| compound | space group | case | method | d_min(C–O), q = -3 [Å] | off-centre displacement of the C atom at charge -3 [Å] |
|---|---|---|---|---|---|
| HfSiO₄ | I4₁/amd | C-on-Hf substitution | DD-RSH-CAM | 1.25 | 1.41 |